* NaCu<sub>2</sub>VS<sub>4</sub> (P-42m, tetragonal), ε_[110] = -1.2%, uniaxial: r²SCAN (remark: doubtful) orientationally averaged effective hole mass (harmonic average) 0.823 m0
* MgLa<sub>2</sub>ZrO<sub>6</sub> (R-3, rhombohedral), +1% (0001) biaxial strain: GGA-PBEsol orientationally averaged effective hole mass (harmonic average) 1.103 m0, median energy of optical excitations 7.992 eV, E(ε) − E(0) 2.571 meV atom⁻¹, mean in-plane stress σ<sub>∥</sub> (positive = tensile) 3.416 GPa
* SnNb2O6 (C2/c), -3.6% uniaxial strain along [100]: GGA-PBEsol orientationally averaged effective hole mass (harmonic average) 0.793 m0, E(ε) − E(0) 7.323 meV atom⁻¹, tension-positive uniaxial stress -4.795 GPa
* Sc<sub>3</sub>Al<sub>2</sub>N<sub>5</sub> (I-4m2, tetragonal), lattice parameters set to Sc<sub>3</sub>Ga<sub>2</sub>N<sub>5</sub> values: MGGAC orientationally averaged effective hole mass (harmonic average) 1.996 m0
* monoclinic copper germanium sulfide, -3% (100) biaxial strain: r²SCAN orientationally averaged effective hole mass (harmonic average) 0.378 m0, mean in-plane stress σ<sub>∥</sub> (positive = tensile) -5.315 GPa
* C<sub>16</sub>H<sub>11</sub>BrO (P2<sub>1</sub>/c, monoclinic): r2SCAN+D3(BJ)-ATM orientationally averaged effective hole mass (harmonic average) 4.806 m0
* C<sub>3</sub>H<sub>6</sub>MoN<sub>2</sub>O<sub>6</sub> (P2<sub>1</sub>/m, monoclinic), P = 1.5 GPa: r2SCAN+rVV10 (remark: doubtful) orientationally averaged effective hole mass (harmonic average) 5.028 m0
* Cs<sub>3</sub>SO<sub>4</sub>F (P-43m, cubic): r²SCAN (remark: doubtful) orientationally averaged effective hole mass (harmonic average) 2.922 m0
* Pb<sub>3</sub>ZrTiSnO<sub>9</sub> (Cm, monoclinic), -0.5% (010) biaxial strain: AM05 orientationally averaged effective hole mass (harmonic average) 0.707 m0
* CsMgBiBr<sub>6</sub> (P-31c, trigonal): r²SCAN orientationally averaged effective hole mass (harmonic average) 5.902 m0
* BaSr<sub>3</sub>O<sub>3</sub> (Imm2, orthorhombic): r²SCAN orientationally averaged effective hole mass (harmonic average) 0.594 m0, total energy with respect to the R3m-ordered phase -0.999 meV atom⁻¹
* AlGaTe<sub>2</sub> (Cm, monoclinic), +1.5% (001) biaxial strain: r2SCAN+D3(BJ) orientationally averaged effective hole mass (harmonic average) 0.286 m0, E(ε) − E(0) 3.751 meV atom⁻¹, mean in-plane stress σ<sub>∥</sub> (positive = tensile) 1.265 GPa